* Sr2LaNbO6 (C2/m, No. 12): GAM calculated VBM–CBM gap 3.3 eV
* Pb3Zr2HfO9 (P3m1): PBEsol (remark: without LO-TO splitting) maximum zone-center phonon frequency (no LO-TO splitting) 776 cm-1